{"formula": "SnPb3SSe2Te", "sg": "Pmmm", "xc": "PBEsol", "highest Γ-point phonon frequency of the simulation cell [cm⁻¹]": 180.3}
{"formula": "chalcopyrite BeSnAs2(110) surface", "case": "11.9 Å thick", "xc": "r²SCAN+rVV10", "electron affinity [eV]": 4.59}
{"formula": "HfWO4(100) surface", "sg": "Cmmm", "case": "6.8 Å thick", "xc": "LDA", "E_vac − EF [eV]": 4.76}
{"formula": "Bi3SbTe6", "sg": "Pm", "case": "2D sheet, 2-layer-thick film", "xc": "PBE+D3(BJ)", "theoretical energy band gap [eV]": 0.50}
{"formula": "Hg2ZnSeTe2(100) surface", "sg": "I-4m2", "case": "9.0 Å thick", "xc": "Stillinger-Weber (force field)", "γ_surf [J/m2]": 0.55}
{"formula": "AgCu2Sn(11-20) surface", "sg": "P-6m2", "case": "6.1 Å thick", "xc": "LDA", "remark": "doubtful: the cells may differ in a second way, such as a distortion that only some of them made, so their differences needn't come from the stated change", "γ_surf [J/m2]": 1.08}
{"formula": "tetragonal PbTiO3", "case": "Ag substitutional on Pb (AgPb), with 16.7% silver", "xc": "PBE", "theoretical largest Eg near the Fermi energy [eV]": 2.092, "theoretical energy gap between occupied and unoccupied states [eV]": 0.000}
{"formula": "NaTiWO4", "case": "sheet", "xc": "PBEsol", "remark": "doubtful: the average over energy may be far from the value at the Fermi level itself, and can even change the other way", "spin polarization near EF [%]": 27.59}
{"formula": "Al3As2Sb(100) surface", "sg": "Imm2", "case": "8.3 Å thick", "xc": "MACE-MPA-0 (machine-learned potential)", "γ_surf [J/m2]": 0.57}
{"formula": "AgCuNiSn(110) surface", "sg": "F-43m", "case": "8.9 Å thick", "xc": "PBE", "γ_surf [J/m2]": 0.73}
{"formula": "Ag3Cd(100) surface", "sg": "Pnnm", "case": "10.0 Å thick", "xc": "MACE-MPA-0 (machine-learned potential)", "γ_surf [J/m2]": 0.68}
{"formula": "SnSi3C4", "sg": "P-43m", "case": "Al substituting for Sn, 1 in 4", "xc": "revPBE", "theoretical largest Eg near the Fermi energy [eV]": 1.655, "theoretical energy gap between occupied and unoccupied states [eV]": 0.000}
{"formula": "PdTeSe(010) surface", "sg": "P21/c", "case": "6.4 Å thick", "xc": "r2SCAN", "remark": "doubtful: it includes the strain energy of another functional's geometry", "γ_surf [J/m2]": 0.36}
{"formula": "AgInS2(11-20) surface", "sg": "P3m1", "case": "4.1 Å thick", "xc": "PBEsol", "VBM depth below vacuum [eV]": 5.89}
{"formula": "B2NP(11-20) surface", "sg": "R3m", "case": "4.3 Å thick", "xc": "PET-MAD-S 1.6 (machine-learned potential)", "γ_surf [J/m2]": 1.01}
{"formula": "D022 TiAl3", "case": "Ge substitutional on Al (GeAl) (site 2 of 2), on 1 of 27 sublattice sites", "xc": "PBE", "density of states within about 0.4 eV of the Fermi energy [states/eV per atom]": 0.409}